Calculated properties

Ru in #194, Zn solute–vacancy exchange jump into a neighboring Ru site, jump vector (0.33, 0.67, 0.5) in fractional coordinates, jump length 2.64 Å by PBEsol + a wind-force scattering model (remark: the same calculation in r2SCAN missed its lab check; its sign is often wrong in transition metals) → wind effective charge–resistivity product K for current along the hop direction (negative if the atom is pushed with the electrons) 46 micro-ohm cm